Simulation summary

Compound; Symmetry; System; Theory; Remark; Result
gas-phase dissociative ionization e⁻ + GeF4(NHMe2) → GeF3(NHMe2)⁺ + F + 2 e⁻; -; -; B2GP-PLYP-D3(BJ)//ωB97X-D3(BJ); not checked against measurements; thermodynamic threshold energy at 0 K 11.73 eV
reaction AlH3(N(CH3)3)* → AlH2(N(CH3)3)* + H* on Al-terminated θ-CuAl2(001) precovered with 2.2 dmap per nm²; -; 1.83 nm² cell, dmap: 1-dimethylamino-2-propoxide; harmonic transition-state theory on r2SCAN+rVV10//rev-vdW-DF2; "the same calculation in rev-vdW-DF2 missed its lab check on clean surfaces' barriers; the saddle has no imaginary mode on a rigid slab; the surface itself rearranges; may be too fast, as any rise to the separated fragments isn't counted"; log10(sr) at 300 °C, with sr the reactive sticking coefficient without blocking by the layer -0.7
O interstitial in 4:2:3 (In:Ga:Zn) amorphous In-Ga-Zn oxide; -; at a site where it rests at charge 0 as a peroxide ion, with O bonded to Ga at 1.89 Å, Zn at 2.09 Å, and O bonded to Ga at 2.05 Å, Zn at 2.25 Å, In at 2.40 Å; DFT-r2SCAN; "a learned potential made the glass; not checked against measurements, and a related check on crystals missed; a single hole may be bound too weakly; one site in one model"; "(1-/0) defect level below the bottom of the conduction band -0.09 eV; (2-/1-) defect level below the bottom of the conduction band 0.81 eV; acceptor ionization energy (1-/0) 1.22 eV; (2-/1-) defect level above the top of the valence band 0.32 eV"
ZnO:Ca (4.17 cat%), layered hexagonal structure with the layers fixed flat; -; relaxed lattice parameters and positions (zero stress), one Zn46Ca2O48 SQS, no configurational averaging; HSE06 on r2SCAN+rVV10 geometries; not checked against measurements; energy above the wurtzite phase 124.2 meV per formula unit
polar dissociation of an isolated MoO2(NH2) molecule to MoO(NH2)⁺ and O⁻ by electron impact; -; -; ωB97M-V//ωB97X-D3(BJ); "not checked against measurements; unsure, as CCSD(T) disagrees"; thermodynamic threshold energy at 0 K 12.50 eV
ZnO; P63mc; Li on Zn's site at the prismatic stacking fault on (11-20), with a shift of 1/2[1-101], charge -1; HSE06 on r2SCAN geometries; not checked against measurements; E_seg at the site nearest the fault plane, negative for binding -0.039 eV
gaseous Zn(iPr)⁻; -; singlet, anion of: isopropylzinc; ωB97X-D3(BJ); -; "Zn Hirshfeld charge -0.41 e; Hirshfeld charge on the isopropyl group -0.59 e"
amorphous indium gallium zinc oxide with an atomic ratio of In:Ga:Zn = 3:2:1; -; "Ga atom (neighbours O at 1.80, 1.89 and 1.90 Å; nearest metal Zn at 2.66 Å; 1.83 Å from the defect) with the most spin in its sphere at an O vacancy holding one H (charge 0; as H on metal; the missing O was bonded to 1 Ga and 3 Zn; nearest metals Zn at 1.7 Å, Ga at 1.8 Å, Zn at 2.0 Å, In at 3.2 Å and Ga at 3.5 Å)"; HSE06 on r2SCAN geometries; "not checked against measurements; a learned potential made the glass; this method's Ga and In couplings were 30 to 70% too small in two measured radicals; the isotropic part lacks core polarization; this form is never the stable one in HSE06"; "isotropic average Tr(A)/3 of the ⁶⁹Ga hyperfine tensor 1695 MHz; ⁶⁹Ga principal HFCC (smallest in magnitude) 1616 MHz; principal value of A(⁶⁹Ga) with the second-largest magnitude 1620 MHz; largest-magnitude ⁶⁹Ga A-tensor principal component 1850 MHz"
amorphous indium gallium zinc oxide with an atomic ratio of In:Ga:Zn = 2:1:1; -; "O atom (bonded to 1 In and 3 Zn; to 1 In and 4 Zn without the defect; 3.73 Å from the defect) at an O vacancy holding one H (charge +1; as H on metal; the missing O was bonded to 2 In and 1 Ga; nearest metals In at 2.1 Å, In at 2.4 Å, Zn at 2.6 Å, Ga at 2.7 Å and Zn at 3.1 Å)"; DFT-r2SCAN; "not checked against measurements; a learned potential made the glass; without the cell's charged background, about 0.2 eV higher per unit of positive charge; with the core hole its sign may differ"; "O 1s binding energy shift in the initial-state approximation, relative to the O mean in the pristine film -0.29 eV; O 1s binding energy shift without final-state effects, relative to the same atom in the absence of the defect -0.18 eV"
gas-phase ion-pair formation e⁻ + Ni(dmap)2 → Ni(dmap)⁻ + dmap⁺ (rearranged) + e⁻; -; dmap: 1-dimethylamino-2-propoxo; PBE0-D3(BJ)//ωB97X-D3(BJ); "not checked against measurements; a ground state's spin is unsure"; thermodynamic threshold energy at 0 K 8.83 eV
gaseous MnO2; -; name: manganese dioxide; binary-encounter-Bethe (BEB) theory on Hartree-Fock orbitals with an ωB97M-V threshold; "not checked against measurements; its ionization threshold is unsure; Hartree-Fock's electronic state may differ from DFT's"; "Maxwellian electron-impact ionization rate coefficient at Te = 2 eV 5.4e-17 m³/s; Maxwellian electron-impact ionization rate coefficient at Te = 3 eV 5.5e-16 m³/s; Maxwellian electron-impact ionization rate coefficient at Te = 5 eV 4.4e-15 m³/s; Maxwellian electron-impact ionization rate coefficient at Te = 10 eV 2.8e-14 m³/s"
Cl⁻ production by DEA to gas-phase SiCl2(NH2) with SiCl(NH2) as the neutral fragment; -; -; PBE0-D3(BJ)//ωB97X-D3(BJ); not checked against measurements; thermodynamic threshold energy at 0 K -0.66 eV
bare Cu(111); -; "tricarbonyl(trimethylenemethane)ruthenium adsorbed on a full inhibitor layer of iodoethane (bound by EtI → C2H5* + I*; 2.7 per nm²), less one molecule per cell,, 1.48 nm² cell"; r2SCAN+rVV10; -; "nearest-neighbour distance from the molecule's C to surface Cu 3.01 angstrom; Ru height of the precursor above the pristine layer's top heavy atom 2.1 angstrom; net Bader charge on the adsorbed molecule -0.04 e"
the reaction AlH(CH3)Cl* → AlHCl* + CH3* on Al-terminated Al3Ta(110); -; -; optB88-vdW//rev-vdW-DF2; this method puts whole depositions too far uphill; ΔEr (each adsorbed species calculated separately) 0.70 eV
Cu(NH2)⁻ + F dissociation channel of isolated CuF(NH2)⁻; -; -; ωB97M-V//ωB97X-D3(BJ); "not checked against measurements; the double hybrid and the other functionals disagree"; 0 K dissociation energy 5.97 eV
porous organosilicate glass (SiCOH) with two methyl groups to three Si (modelled as Si27C18O45H54); -; one H2O molecule, at one cell's bottleneck, centred 2.9 Å from the nearest atom of the undisturbed glass, closest contact H to O 2.08 Å; transition-state theory on r2SCAN+rVV10; "this method missed its lab check on average over such films; the glass is a bond-switching model; may hold only below about 10^5 Pa; a lower path may be missing; uncertain by an order of magnitude or more; a real film may be far more permeable"; log₁₀ gas permeability in mol·m/(m²·s·Pa), that cell, dilute limit, 25 °C -10.4
amorphous Ga-Zn oxide (Ga:Zn = 1:5); -; O atom (bonded to 2 Ga and 1 Zn at 1.80 to 1.96 Å), defect-free, quenched sample 1; LAK on r2SCAN geometries; "such values missed their lab check; a learned potential made the glass"; ¹⁷O QCC (C_Q) 4.92 MHz
elementary step CCHCHC* → 2CHC* on the Ni(111) surface; -; -; harmonic transition-state theory on rev-vdW-DF2; this method missed its lab check on barriers; "200 °C forward rate constant, log10(k/s⁻¹) -0.5; 300 °C forward rate constant, log10(k/s⁻¹) 2.0; 400 °C forward rate constant, log10(k/s⁻¹) 3.8; log10 of the reverse rate constant in s⁻¹ at 300 °C, per site at unit coverages 3.2"
SiGe; F-43m, no. 216; recoiling Si atom, 4-fold coordinated by Ge, 144 atoms in the cell, 0 K, knock-on direction ≈3° from [-1-1-1] and 68° from an outward bond vector, Ge atom 4.1 Å ahead and 2.1 Å off that line, one run with recoil energy 9.95 eV; HSE06 on r2SCAN geometries; not checked against measurements; highest potential energy of any trajectory frame, referenced to the ideal crystal 8.81 eV
the gas-phase dissociative electron attachment e⁻ + C2Cl4 → CCl2CCl + Cl⁻; -; parent molecule: tetrachloroethylene; r2SCAN-D4//ωB97X-D3(BJ); not checked against measurements; thermodynamic threshold energy at 0 K 0.08 eV
XeF2 on an initially clean (110) surface of NiAl; -; coverage 1.08 per nm², reacted: split into Xe (unbound) and 2 × F (on Al), 2 Xe-F bonds opened; r2SCAN+rVV10; -; shortest bond from adsorbate F to surface Al 1.87 angstrom
gaseous tetrachlorooxotungsten (WOCl4); -; O atom (bonded to W), free molecule; r2SCAN+rVV10; -; d_O-W 1.67 angstrom
Co(CO)3(NO)(ads) → Co(CO)3(ads) + NO(ads) on CoSi2(111) (Si termination, O precoverage 2.7 nm⁻²); -; supercell area of 1.12 nm²; r2SCAN+rVV10//rev-vdW-DF2; "the same calculation in rev-vdW-DF2 missed its lab check on clean surfaces' barriers; the surface itself rearranges; the clean surface's value is doubtful; DFT didn't follow the whole path"; difference in gas-referenced transition-state energy between the covered and clean surfaces (covered − clean) 0.10 eV
bare Rh(111) slab; -; "F atom (bonded to Mo; F-Mo 1.87 Å) of intact adsorbed MoF6, adsorbed at an areal density of 1.01/nm²"; r2SCAN ΔSCF on r2SCAN+rVV10 geometries; "its lab check passed, but had no case like this; a charge-transfer final state, so the main line may lie higher"; F 1s binding energy (referenced to the Fermi level, calibrated to one measured line) 682.81 eV